| formula | case | functional | remark | initial-state Ga 1s core-level shift (CLS) from the mean Ga binding energy in the defect-free film [eV] | Ga 1s BE shift (initial state only, same atom, defective minus pristine) [eV] |
|---|---|---|---|---|---|
| underdense amorphous InGaZnO4 of density 5.53 g/cm³ | Ga atom (bonded to 4 O; 3.37 Å from the defect) at an O vacancy holding two H (charge +2; as one H on metal and a hydroxyl; the missing O was bonded to 4 In; nearest metals In at 2.3 Å, In at 2.3 Å, In at 2.3 Å, In at 2.6 Å and Ga at 3.6 Å) | DFT (r2SCAN) | not checked against measurements; a learned potential made the glass; without the cell's charged background, about 0.2 eV higher per unit of positive charge; with the core hole its sign may differ | 0.35 | 0.13 |